Computed values

compound, symmetry, system, functional, "longitudinal modulus, as AMSET was given it [GPa]"
ordered AgIn0.5Al0.5O2, P-3m1, -, strained cells' stresses (r2SCAN), 196
ordered Sn0.25Ge0.5Si0.25, I-42d, -, strained cells' stresses (r2SCAN), 133
copper silver phosphide CuAgP4, P2_1, "temperature: 600, carriers: holes, doping: 19", r²SCAN, 137
CeOBr2, P6_3/mmc, -, strained cells' stresses (r2SCAN+rVV10), 68